Crystal  System  Functional  Remark  Result
bare AlN(10-10)  band of the antisymmetric deformation of CH3 bonded to Al and Si (mixed with the antisymmetric deformation of CH3 bonded to Si; 2 modes per cell) at the reacting site after the step SiMe3(NMe2) → SiMe3* + NMe2*, 0.9 nm² cell  GGA-PBEsol  not checked against measurements; the product may have lower forms  infrared intensity (per cell, field normal to the surface) 1.6 km/mol
otherwise H-covered 3C-SiC(001)-2×1  band of the bend of CH bonded to C and Si (the lower in wavenumber of 2 such; one mode per cell) at the reacting site after the step C2H2(g) → C2H2* (at the two atoms of one dimer (bare Si and bare Si)), cell covering 1.5 square nanometres  r2SCAN+rVV10  not checked against measurements; the product may have lower forms  infrared intensity (per cell, field normal to the surface) 0.0 km/mol
bare buckled-dimer Ge(100)-p(2×2) surface  band of the Hf-Cl stretch of Cl bonded to Ge and Hf (one mode per cell) at the reacting site after the step HfCl4 → HfCl3* + Cl*, cell covering 1.3 square nanometres  GGA-PBEsol  not checked against measurements; the product may have lower forms; rough, from few k-points  infrared intensity (per cell, summed over both in-plane directions) 170 km/mol
hydroxylated monoclinic HfO2(-111) with terminal and bridging OH densities of 2.3 and 2.3 nm⁻² respectively  band of the O-H stretch of hydrogen-bonded OH bonded to two Hf (one mode per cell) at the reacting site before the step O-H* + SiMe2(NMe2)2 → O-SiMe2(NMe2)* + HNMe2, cell covering 1.3 square nanometres  rev-vdW-DF2  not checked against measurements  infrared intensity (per cell, field normal to the surface) 38 km/mol
amorphous SiO2 with 4.1 OH per nm²  band of the O-H stretch of hydrogen-bonded OH bonded to Si (the 2nd highest in wavenumber of 3 such; one mode per cell) at the reacting site before the step O-H* + O-Hf(C5H5)(NMe2)2* → (O)2Hf(C5H5)(NMe2)* + HNMe2 (earlier: HfCp(NMe2)3 binds at O-H and loses NMe2 as HNMe2), 1.5 nm² cell  r2SCAN+rVV10  not checked against measurements; one small patch, and a learned potential made the glass  infrared intensity (per cell, field normal to the surface) 2.6 km/mol
otherwise H-terminated Si(110)  band of the antisymmetric deformation of SiH3 bonded to Si (2 modes per cell) at the reacting site before the step Si2H5* → SiH* + SiH4(g) (at two bonded surface atoms (Si-Si2H5 and Si-H)), cell covering 1.3 square nanometres  GGA-PBEsol  not checked against measurements  infrared intensity (per cell, field normal to the surface) 28 km/mol
β-Si3N4(0001) (NH2: 6.0 nm⁻², NH: 6.0 nm⁻²)  band of the Si-N stretch of NH bonded to Hf and Si (2 modes per cell) at the reacting site after the step N-H* + Hf(NEtMe)4 → N-Hf(NEtMe)3* + HNEtMe, cell covering 1.5 square nanometres  rev-vdW-DF2  not checked against measurements; the product may have lower forms  infrared intensity (per cell, field normal to the surface) 120 km/mol
hydroxylated alpha-Al2O3 (0001) carrying 15.3 × 10¹⁴ bridging OH/cm²  band of the O-H stretch of hydrogen-bonded OH bonded to two Al and Hf (the higher in wavenumber of 2 such; one mode per cell) at the reacting site after the step O-HfCl3* + H2O → O-HfCl2(OH)* + HCl (earlier: HfCl4 binds at O-H and loses Cl as HCl), cell covering 1.4 square nanometres  rev-vdW-DF2  not checked against measurements; the product may have lower forms  infrared intensity (per cell, field normal to the surface) 4.2 km/mol
hydroxylated MgO(111), with 13.1 bridging OH per nm²  band of the antisymmetric deformation of CH3 bonded to Si (6 modes per cell) at the reacting site after the step O-H* + SiMe3(NMe2) → O-SiMe3* + HNMe2, cell covering 0.9 square nanometres  GGA-PBEsol  not checked against measurements; the product may have lower forms; rough, from few k-points  infrared intensity (per cell, summed over both in-plane directions) 4.7 km/mol
hydroxylated (010)-oriented β-Ga2O3 surface with 5.8 × 10¹⁴ terminal and 5.8 × 10¹⁴ bridging OH per cm²  band of the O-H stretch of hydrogen-bonded OH bonded to two Ga (the 4th highest in wavenumber of 4 such; 2 modes per cell), cell covering 1.4 square nanometres  rev-vdW-DF2  not checked against measurements  infrared intensity (per cell, field normal to the surface) 210 km/mol